According to HSE06 hybrid DFT, V_N near the interface of coherently strained Al$_{0.25}$Ga$_{0.75}$N on GaN(0001) (6.0 Å into Al$_{0.25}$Ga$_{0.75}$N from interface 1, Ga-face GaN (0001) / Al$_{0.25}$Ga$_{0.75}$N, mixed 1 Al, 3 Ga coordination) (remark: one site in one model; this method missed its lab check) has a Fermi contact coupling of 69Ga at the atom carrying the most spin, charge state 0 of 1476.8 MHz.
At the HSE06 hybrid DFT level, nitrogen vacancy near the SiO$_{2}$/GaN(1-100) interface (4.4 Å into the GaN from interface 2, site bonded to 4 Ga) (remark: one site in one model; this method missed its lab check) shows a Fermi contact coupling of 69Ga at the atom carrying the most spin, charge state 0 of 937.6 MHz.